{"formula": "substitutional Ru on the Al sublattice at the Σ9 (221)/[1-10] STGB in CsCl-type RuAl", "case": "one antisite atom per 0.80 nm²", "xc": "RPBE", "remark": "not checked against measurements", "impurity segregation energy at the most favourable site with respect to a substitutional lattice site in bulk RuAl (negative = exothermic) [eV]": -0.44}
{"formula": "S substituting for Ru at the coincidence interface of RuAl(110) with N-terminated TiN(111)", "case": "one solute atom per 1.64 nm², matched at 13:21 surface cells, rotated by 11.3°, TiN strained by 1.7% and -1.2%", "xc": "DFT (r2SCAN)", "remark": "not checked against measurements; an idealized interface, with no sites tried inside the TiN", "impurity segregation energy at the most favourable site with respect to a substitutional lattice site in bulk RuAl (negative = exothermic) [eV]": -1.61}
{"formula": "Al substituting for Ru at the coincidence interface of RuAl(110) with Si-terminated 3C-SiC(111)", "case": "one antisite atom per 1.64 nm², matched at 13:20 surface cells, rotated by 16.1°, SiC strained by 0.8% and -1.3%", "xc": "DFT (r2SCAN)", "remark": "not checked against measurements; an idealized interface, with no sites tried inside the SiC; the host has moments that may be an artifact", "impurity segregation energy at the most favourable site with respect to a substitutional lattice site in bulk RuAl (negative = exothermic) [eV]": -0.42}